Simulation summary

With r2SCAN+rVV10, we obtain for SrInAs (space group Pnma) an absolute value of the nuclear quadrupole coupling constant of indium of 224 MHz, a highest NQR transition frequency for In of 36.4 MHz, an electric field gradient Vzz at As of 16.7 ×10²¹ V/m², a (Vxx − Vyy)/Vzz at the As site of 0.45, an absolute value of the nuclear quadrupole coupling constant of arsenic of 126 MHz and a highest NQR transition frequency for As of 64.9 MHz.